When tetragonal BiPd$_6$Ta (P4/mmm) is calculated with hybrid DFT (HSE06), the volume is 16.2 Å³/atom.
We ran SevenNet-0 (machine-learned potential) on orthorhombic Co$_5$Mo (Cmmm) and found that its bulk modulus is 233 GPa.
When A15 CoV$_3$ (biaxial ε$_∥$ = -2%, (110) plane) is calculated with HISS, the volume is 11.6 Å³/atom.
When rhombohedral Bi$_6$OsO$_{12}$ (R$\bar{3}$) (under 12 GPa pressure) is calculated with OFR2, the density of states within about 0.4 eV of the Fermi level is 0.302 states/eV per atom.